WAlN2 in P3m1; PBEsol; Debye temperature from elastic constants 505.8 K
rhombohedral zinc silicon nitride (ZnSiN2) in R3m; PBEsol; Debye temperature from elastic constants 666.7 K